formula; case; functional; remark; nuclear quadrupole coupling constant C_Q of ⁷¹Ga [MHz]
non-crystalline InGaZnO₄ formed by cooling at 270 kelvin per picosecond; "Ga atom (bonded to 4 O; 3.00 Å from the defect) at interstitial H (charge -1; as H on metal; nearest metals Zn at 1.7 Å, In at 1.9 Å, Zn at 2.6 Å, Ga at 2.8 Å and Ga at 3.0 Å)"; HSE06 on r²SCAN geometries; "such values missed their lab check; a learned potential made the glass; usually not the lowest form at this charge"; 20.1